First-principles data

At the GGA-PBEsol level, MgY2Rh (P4/mmm) (remark: doubtful) shows an average Fermi velocity of 3.486 10⁵ m/s.